Simulation summary

formula & space group & system & theory & remark & result \\
\hline
Au self-diffusion along the Σ7 (321)[-111] symmetric tilt grain boundary in fcc Au & - & - & r2SCAN & this method missed its lab check & E$_m$ of the Au vacancy along [-111] 0.20 eV; E$_m$ of the Au vacancy along [1-45] 0.37 eV; E$_m$(Au_i) along [-111], self-interstitial 0.33 eV \\
CHF$_3$ on the dehydroxylated, siloxane-bridged α-quartz SiO$_2$(0001) surface & - & 0.70 intact molecules per nm² & HSE06-D3//r²SCAN+rVV10 & not checked against measurements & binding energy to the surface (negative if bound) -0.22 eV \\
InGaZnO$_4$:F (R3m, 6.25% substitution on the O site, [F] = 3.1×10²¹ cm⁻³) & - & crystal with Ga and Zn in separate layers, periodic array of neutral dopants, site beside 1 Ga and 3 Zn, at the undoped r2SCAN lattice, site symmetry 3m, no spin-orbit coupling & HSE06 on r²SCAN geometries & not checked against measurements & calculated host E$_g$ without dopants 2.996 eV \\
free-standing (110) film of 7 cation layers cut from zinc blende (F-43m) AlN & - & 4.4 x 4.4 x 4.4 Å reference cell for hkl, uncovered surfaces & r²SCAN+rVV10 & not checked against measurements & surface stress σ$_s$ parallel to the 3.08 Å side of the cell (+ tensile, − compressive) -1.91 N/m; in-plane surface stress normal to the 3.08 Å lattice vector (positive = tensile) 0.10 N/m; shear surface stress abs(f$_{12}$) (axis 1 along the 3.08 Å lattice vector) 0.01 N/m \\
an isolated pair of neutral H and Si atoms & - & lowest electronic state found, relative to the separate atoms & scalar-relativistic Hartree-Fock & not checked against measurements & interaction energy at a separation of 0.6 Å 35.98 eV; interaction energy at a separation of 0.7 Å 21.80 eV; interaction energy at a separation of 0.8 Å 12.51 eV; interaction energy at a separation of 0.9 Å 6.553 eV; interaction energy at a separation of 1 Å 2.779 eV; interaction energy at a separation of 1.1 Å 0.434 eV \\
2H-MoS2 & P63/mmc & Sb on Mo's site & r²SCAN+rVV10 with HSE06 band edges & this method missed its lab check & (−1/0) defect level above the top of the valence band 0.33 eV; (−1/0) defect level below the bottom of the conduction band 1.15 eV \\
zirconium–indium neutral-atom pair in isolation & - & lowest electronic state found, interaction energy divided by the bare nuclear Coulomb repulsion & scalar-relativistic r²SCAN & not checked against measurements; r2SCAN's free Zr atom has a configuration that isn't the lowest in CCSD(T) & ratio of the interatomic potential to the unscreened nuclear Coulomb repulsion at 1.1 Å 0.00576; ratio of the interatomic potential to the unscreened nuclear Coulomb repulsion at 1.2 Å 0.00422; ratio of the interatomic potential to the unscreened nuclear Coulomb repulsion at 1.3 Å 0.00310; ratio of the interatomic potential to the unscreened nuclear Coulomb repulsion at 1.4 Å 0.00228; ratio of the interatomic potential to the unscreened nuclear Coulomb repulsion at 1.5 Å 0.00167; ratio of the interatomic potential to the unscreened nuclear Coulomb repulsion at 1.6 Å 0.00120 \\
CH$_3$CN/NiSi(111) with mixed Ni/Si termination & - & - & detailed balance with unit sticking on RPBE//rev-vdW-DF2 & the same calculation in rev-vdW-DF2 missed its lab check on binding energies & log10 of the rate constant for desorption in s⁻¹ at 200 °C 9.2; log10 of the rate constant for desorption in s⁻¹ at 300 °C 10.7; log10 of the rate constant for desorption in s⁻¹ at 400 °C 11.7 \\
amorphous InGaZnO$_4$ generated with a cooling rate of 3 K/ps & - & Ga atom (bonded to 4 O at 1.84 to 1.88 Å), pristine structure from quench run 2 & LAK on r²SCAN geometries & such values missed their lab check; a learned potential made the glass & quadrupole interaction constant C_Q of the ⁷¹Ga nucleus -13.3 MHz \\
Al(CH3CH(CH2)CH3)(iPr-amd) adsorbed on Al/Co-terminated CoAl(110) & - & iPr-amd: N,N'-diisopropylacetamidinate & rev-vdW-DF2 & - & longest Al-N bond length in the adsorbate 2.06 Å; longest C-N bond length in the adsorbate 1.49 Å \\
bare GaN(11-20) surface & - & reaction Al (adatom) + Ga (top layer) → Al (top layer) + Ga (adatom) (incorporation of an adatom), 1.14 nm² supercell & r²SCAN+rVV10 & includes a rearrangement of the surface & Bader charge of the Al atom (as an adatom) 0.90 e; Bader charge of the Al atom (in the top layer) 2.44 e \\
amorphous 5:1:6 indium-gallium-zinc oxide & - & In atom (neighbours O at 2.11, 2.13, 2.16, 2.19 and 2.21 Å; nearest metal Zn at 3.17 Å; 2.5 Å from the defect) at interstitial H (charge +1; as a hydroxyl; nearest metals Zn at 2.5 Å, In at 2.5 Å, Ga at 2.6 Å, Zn at 2.7 Å and Zn at 3.0 Å) & HSE06 on r²SCAN geometries & such values missed their lab check, which had only other elements; a learned potential made the glass; includes a lasting rearrangement of the glass & C_Q(¹¹⁵In) 300 MHz; quadrupolar asymmetry parameter η$_Q$ 0.14 \\
regular bond between two silicon atoms near the Si(001)/SiO$_2$ interface & - & 0.2 Å into the amorphous SiO2 from interface 2, total charge +1, reaction: Si-H-Si → Si-Si + H on a nearby anion & r²SCAN + transition-state theory with a kT/h prefactor & one path at one site in one model; the products have a lower arrangement; not checked against measurements & log10 of the ZPE-corrected reverse rate constant in s⁻¹ at 125 °C 1.2; log10 of the ZPE-corrected reverse rate constant in s⁻¹ at 400 °C 6.2 \\
gaseous SiH2(NCMe) & - & name: (acetonitrile)dihydridosilicon & r²SCAN-D4//ωB97X-D3(BJ) & not checked against measurements & ionisation energy (vertical) 7.18 eV; ionization energy (adiabatic) 6.58 eV; AEA to a weakly bound anionic complex of fragments 0.71 eV; negative-ion vertical detachment energy (ion made up of loosely held fragments) 1.86 eV \\
Ca interstitial in a-SiO$_2$ & - & defect charge 0, energetically preferred site of each cell, arithmetic mean over cells & DD-PBE0 on r²SCAN geometries & not checked against measurements; a learned potential made the glass & solution energy relative to an isolated Ca atom -1.95 eV \\
an isolated pair of neutral Ar and Ti atoms & - & lowest electronic state found, spin-unrestricted & scalar-relativistic r²SCAN & - & N$_α$ − N$_β$ at R = 1.8 Å 4; N$_α$ − N$_β$ at R = 2 Å 4; N$_α$ − N$_β$ at R = 2.2 Å 4; N$_α$ − N$_β$ at R = 2.4 Å 4; N$_α$ − N$_β$ at R = 2.6 Å 4; N$_α$ − N$_β$ at R = 2.8 Å 4 \\
anatase TiO$_2$(101), initially without adsorbates, modified by swapping 1.7 O per square nanometre for 2 Cl apiece & - & 1.16 nm² supercell & rev-vdW-DF2//r²SCAN+rVV10 & - & ΔE$_{vac}$ vs. the unmodified surface (referenced to the potential deep in the slab) 0.73 eV \\
HMe-amd adsorbed on Al/Rh-terminated RhAl(110) & - & HMe-amd: N,N'-dimethylacetamidine & detailed balance with unit sticking on optB88-vdW//rev-vdW-DF2 & the same calculation in rev-vdW-DF2 missed its lab check on binding energies & log10 of the rate constant for desorption in s⁻¹ at 200 °C 5.4; log10 of the rate constant for desorption in s⁻¹ at 300 °C 7.9; log10 of the rate constant for desorption in s⁻¹ at 400 °C 9.7 \\
bare Ru(0001) & - & band of the rock of CH3 bonded to N (mixed with the antisymmetric deformation of CH3 bonded to N; the highest in wavenumber of 4 such; 4 modes per cell) at the reacting site after the step Hf(NMe2)4 → Hf(NMe2)3* + NMe2*, 1.0 nm² cell & rev-vdW-DF2 & such values missed their lab check in r2SCAN+rVV10; the product may have lower forms & intensity-weighted band center in the harmonic approximation 1225 1/cm \\
electron-attachment-induced fragmentation of vapor-phase CHClI into CClI⁻ and neutral H & - & - & r²SCAN-D4//ωB97X-D3(BJ) & not checked against measurements & thermochemical onset at 0 K 1.72 eV \\
gaseous Ru(allyl)I(CO) & - & name: (allyl)(carbonyl)iodoruthenium & r²SCAN-D4//ωB97X-D3(BJ) & not checked against measurements & ionisation energy (vertical) 8.15 eV; ionization energy (adiabatic) 7.93 eV; adiabatic electron affinity 1.83 eV \\
aqueous equilibrium [LaCl(H2O)7]²⁺ + Cl⁻ ⇌ [LaCl2(H2O)7]⁺ & - & - & LC-ωPBE-D3(BJ)/SMD//B3LYP-D4 with no outer waters & the same calculation in ωB97M-V/SMD missed its lab check; the method's mean absolute error on like measurements is 8.8 log units & binding constant expressed as log10 K at 25 °C 3.5 \\
β-N$_4$Si$_3$ & - & interstitial O atom, ground-state configuration in each charge state & DD-r²SCAN & not checked against measurements & relaxation volume ΔV$_{rel}$ of the 0 charge state 2.4 Å^3; dE_f/dε for biaxial strain in the (001) plane, tension positive, q = 0 -42 meV/%; strain derivative of the defect formation energy for uniaxial stress along [100] (tensile strain positive), charge state 0, minimum over defect orientations -79 meV/%; dE_f/dε for uniaxial stress ∥ [100] (ε > 0 in tension, q = 0, max. over orientations) 38 meV/% \\
adsorption structure of W(CO)$_6$ on unterminated cubic TaN(100), distorted & - & 0.65 intact molecules per nm² & rev-vdW-DF2 & the same calculation in r2SCAN+rVV10 missed its lab check; the thin slab distorts; the surface is metastable, as it has a lower form & binding energy to the surface (negative if bound) -2.88 eV \\
wurtzite Al0.67Sc0.33N with In on 16.7% of the cation sites & - & stress-free, one quasi-random Al24Sc16In8N48 cell, lowest unconstrained path found for polarization reversal in 48 formula units & r²SCAN+rVV10 & not checked against measurements & activation barrier for ferroelectric switching 75.0 meV per formula unit \\
Al3Ta & I4/mmm & Ta on Al's site, the 4d Al site, D022 structure & r2SCAN & - & Ω$_{rel}$ (supercell size: 256 sites) 7.3 Å^3; nearest defect atom–Al distance 2.77 Å \\
Mg and Zr co-doped wurtzite GaN (16.7% and 16.7% of cation sites, respectively) & - & (0001) layer biaxially strained by 0%, one quasi-random Ga$_{32}$Mg$_8$Zr$_8$N$_{48}$ structure, one polar domain & r²SCAN+rVV10 & this method missed its lab check & d$_{33}$,f along the film normal 7.48 pm/V \\
formation of adsorbed carbon and boron atoms from BC adsorbed on Rh(111) & - & - & rev-vdW-DF2 & - & d$_{TS}$(B-C), breaking bond 2.11 Å; imaginary frequency of the transition state (magnitude, rigid slab) 346 1/cm; net Bader charge of the adsorbate at the transition state 0.03 e; ΔZPE‡ (forward) -0.03 eV \\
gaseous COS & - & name: carbonyl sulfide & CCSD(T)//ωB97X-D3(BJ) & - & ionisation energy (vertical) 11.26 eV; ionization energy (adiabatic) 11.13 eV \\
a 5-atom Ni cluster on bare MgO(100) & - & lowest form found, unreacted with the surface & rev-vdW-DF2 & the same calculation in r2SCAN+rVV10 missed its lab check; the program warned about an electronic state & binding energy per atom relative to free atoms (positive = bound) 3.10 eV \\
O2 adsorbed on Ru/Si-terminated CsCl-type RuSi(110) precovered with 13.4 O per nm² & - & supercell area of 0.97 nm² & rev-vdW-DF2 & the surface itself rearranges; the layer rearranges into a higher form than its reference, and a lower one may exist; an adsorbed state may be short-lived; it may split as it lands; the layer has a lower arrangement that the search missed; may include a further rebuilding of the surface & nearest-neighbour O_ads–Si_surf distance 1.67 Å; intra-adsorbate O–O bond length 1.49 Å \\
dissociation of SiCl$_2$N(C(CH$_3$)(NCH$_3$))(CH$_3$)* into SiClN(C(CH$_3$)(NCH$_3$))(CH$_3$)* and Cl* on Ni-terminated δ-Ni$_2$Si(100) (cell axes b < a < c) & - & - & RPBE//rev-vdW-DF2 & not checked against measurements & Δ$_r$E for separately adsorbed species -0.29 eV \\